Calculated properties

r²SCAN run on MoWNb3 (space group C2/m) finished: 4d-projected local density of states at the Fermi level per eV per niobium atom = 0.61, 5d-projected local density of states at the Fermi level per eV per tungsten atom = 0.53, 4d-projected local density of states at the Fermi level per eV per molybdenum atom = 0.52
r²SCAN+rVV10 run on Sc3YTe2 (space group C2/m) finished: 4d-projected local density of states at the Fermi level per eV per yttrium atom = 0.47, 3d-projected local density of states at the Fermi level per eV per scandium atom = 0.61, 5s-projected local density of states at the Fermi level per eV per tellurium atom = 0.004, 5p-projected local density of states at the Fermi level per eV per tellurium atom = 0.039
r²SCAN run on ZnNb5 (space group Cmmm) finished: 4d-projected local density of states at the Fermi level per eV per niobium atom = 0.99, 3d-projected local density of states at the Fermi level per eV per zinc atom = 0.028
r²SCAN run on Ir6Y3P5 (space group Pmmn) finished: 4d-projected local density of states at the Fermi level per eV per yttrium atom = 0.43, 5d-projected local density of states at the Fermi level per eV per iridium atom = 0.33, 3p-projected local density of states at the Fermi level per eV per phosphorus atom = 0.19
r²SCAN run on Ba3Pd2Al9 (space group Immm) finished: 5d-projected local density of states at the Fermi level per eV per barium atom = 0.58, 4d-projected local density of states at the Fermi level per eV per palladium atom = 0.19, 3p-projected local density of states at the Fermi level per eV per aluminum atom = 0.32
r²SCAN run on ZnLa2Sr (space group P4mm) finished: 4d-projected local density of states at the Fermi level per eV per strontium atom = 0.70, 5d-projected local density of states at the Fermi level per eV per lanthanum atom = 1.07, 4f-projected local density of states at the Fermi level per eV per lanthanum atom = 0.12, 3d-projected local density of states at the Fermi level per eV per zinc atom = 0.009
r²SCAN run on V4Cr3Al (space group P4/mmm) finished: 3d-projected local density of states at the Fermi level per eV per vanadium atom = 0.89, 3d-projected local density of states at the Fermi level per eV per chromium atom = 0.50, 3p-projected local density of states at the Fermi level per eV per aluminum atom = 0.33
r²SCAN run on Fe6RhIr (space group P4/mmm) finished: 3d-projected local density of states at the Fermi level per eV per iron atom = 0.28, 4d-projected local density of states at the Fermi level per eV per rhodium atom = 0.16, 5d-projected local density of states at the Fermi level per eV per iridium atom = 0.22
r²SCAN run on RhCoW2 (space group P4/mmm) finished: 5d-projected local density of states at the Fermi level per eV per tungsten atom = 0.47, 3d-projected local density of states at the Fermi level per eV per cobalt atom = 0.31, 4d-projected local density of states at the Fermi level per eV per rhodium atom = 0.38
r²SCAN run on RhTi6Ge2 (space group P-62m) finished: 3d-projected local density of states at the Fermi level per eV per titanium atom = 0.67, 4d-projected local density of states at the Fermi level per eV per rhodium atom = 0.21, 4s-projected local density of states at the Fermi level per eV per germanium atom = 0.007, 4p-projected local density of states at the Fermi level per eV per germanium atom = 0.15
r²SCAN+rVV10 run on La3RhBi (space group Cmcm) finished: 5d-projected local density of states at the Fermi level per eV per lanthanum atom = 0.99, 4f-projected local density of states at the Fermi level per eV per lanthanum atom = 0.097, 4d-projected local density of states at the Fermi level per eV per rhodium atom = 0.20, 6s-projected local density of states at the Fermi level per eV per bismuth atom = 0.021, 6p-projected local density of states at the Fermi level per eV per bismuth atom = 0.24
r²SCAN run on Cu2S (cuprous sulfide) (space group P21) finished: 3d-projected local density of states at the Fermi level per eV per copper atom = 0.011, 3p-projected local density of states at the Fermi level per eV per sulfur atom = 0.015
r²SCAN run on Ag3PtPd12 (space group P4/mmm) finished: 4d-projected local density of states at the Fermi level per eV per palladium atom = 1.12, 5d-projected local density of states at the Fermi level per eV per platinum atom = 1.26, 4d-projected local density of states at the Fermi level per eV per silver atom = 0.075
r²SCAN run on Rb2NpIr3O12 (space group R-3m) finished: 6d-projected local density of states at the Fermi level per eV per neptunium atom = 0.022, 5f-projected local density of states at the Fermi level per eV per neptunium atom = 0.15, 5d-projected local density of states at the Fermi level per eV per iridium atom = 0.76, 2p-projected local density of states at the Fermi level per eV per oxygen atom = 0.18
r²SCAN run on Ag2Ca2Ba (space group P21/m) finished: 5d-projected local density of states at the Fermi level per eV per barium atom = 1.01, 3d-projected local density of states at the Fermi level per eV per calcium atom = 0.55, 4d-projected local density of states at the Fermi level per eV per silver atom = 0.022
r²SCAN run on Pt3Np (space group P63/mmc) finished: 6d-projected local density of states at the Fermi level per eV per neptunium atom = 0.047, 5f-projected local density of states at the Fermi level per eV per neptunium atom = 0.97, 5d-projected local density of states at the Fermi level per eV per platinum atom = 0.073